First-principles data

## Ge3Si3N8 (R3)
PBE results
remark: doubtful
E_f: -0.47 eV atom⁻¹

## Ta2NbC2Si (P-3m1)
PBEsol results
E_f: -0.52 eV atom⁻¹

## HfSSe (P3m1)
MACE-MPA-0 (machine-learned potential) results
remark: doubtful: it includes the strain energy of another functional's geometry
E_f: -1.46 eV atom⁻¹

## HgNiO4 (Amm2)
LDA results
E_f: -0.47 eV atom⁻¹

## MoTiSeTe3 (P3m1)
vdW-DF-cx results
remark: doubtful: it includes the strain energy of another functional's geometry
E_f: -0.50 eV atom⁻¹

## ScGaN2 (P4/mmm)
PET-MAD-S 1.6 (machine-learned potential) results
E_f: -1.14 eV atom⁻¹

## TiAl2BaO6 (P4/mmm)
PBE results
E_f: -2.53 eV atom⁻¹

## Ga2CS (R3m)
PBEsol results
E_f: -0.03 eV atom⁻¹

## Ti2CaSrO6 (P4/mmm)
LDA results
remark: doubtful: it includes the strain energy of another functional's geometry
E_f: -3.73 eV atom⁻¹

## InHf3N4 (Pm-3m)
PBEsol results
E_f: -1.25 eV atom⁻¹

## Co3Rh3ScP4 (Pm)
PET-OMat-S (machine-learned potential) results
E_f: -0.82 eV atom⁻¹

## ZnSr2P2 (Ibam)
PBE results
E_f: -0.95 eV atom⁻¹

## NbLi2Se2 (Fmm2)
AM05 results
remark: doubtful: it includes the strain energy of another functional's geometry
E_f: -0.62 eV atom⁻¹

## La2CsCAs (P4mm)
PET-OMat-S (machine-learned potential) results
E_f: -0.27 eV atom⁻¹

## In3P2As (P-3m1)
PBEsol results
E_f: -0.04 eV atom⁻¹

## NbTa3Se10 (P4mm)
MACE-MPA-0 (machine-learned potential) results
E_f: -0.27 eV atom⁻¹

## VNbS3Te (P3m1)
PBE+D3(BJ) results
E_f: -0.91 eV atom⁻¹

## BiBr3 (P-3)
PBE+D3(BJ) results
E_f: -0.97 eV atom⁻¹
experiment: BiBr3 (P21/c): formation enthalpy -276 kJ/mol (298 K)

## Sr3Ba3Rb2 (R3m)
PBE results
E_f: 0.13 eV atom⁻¹

## Ti2Hf2CN3 (Pmm2)
LDA results
remark: doubtful: it includes the strain energy of another functional's geometry
E_f: -1.89 eV atom⁻¹

## Ru4Ge3Si (R3)
PBE results
E_f: -0.34 eV atom⁻¹

## V2CO (P-6m2)
PBEsol results
E_f: -1.34 eV atom⁻¹

## Cr2MoTiC2 (P4mm)
PBE results
remark: doubtful: it includes the strain energy of another functional's geometry
E_f: -0.33 eV atom⁻¹

## NbBi2Y4SbO14 (C2/m)
PBEsol results
remark: doubtful: it includes the strain energy of another functional's geometry
E_f: -2.64 eV atom⁻¹

## eta-Sn4Au (Ccce)
PET-MAD-S 1.6 (machine-learned potential) results
E_f: 0.03 eV atom⁻¹
experiment: Sn4Au (η, Aea2): formation enthalpy -38.7 kJ/mol, or -0.0802 eV/atom (273 K)

## Ho12Mn2Pb3 (I4/mmm)
PBE results
E_f: -0.20 eV atom⁻¹

## GaAlNAs (Pc)
PBE+D3 results
remark: doubtful: it includes the strain energy of another functional's geometry
E_f: -0.35 eV atom⁻¹

## CaYGaO4 (I4mm)
PBE results
E_f: -2.70 eV atom⁻¹

## SiGe3O8 (C2)
PBEsol results
E_f: -1.99 eV atom⁻¹

## Ti3NbO8 (P63mc)
SevenNet-l3i5 (machine-learned potential) results
E_f: -2.81 eV atom⁻¹

## AlInYN3 (P21)
MACE-MPA-0 (machine-learned potential) results
E_f: -0.98 eV atom⁻¹

## TaVCSi (R3m)
LDA results
remark: doubtful: it includes the strain energy of another functional's geometry
E_f: -0.43 eV atom⁻¹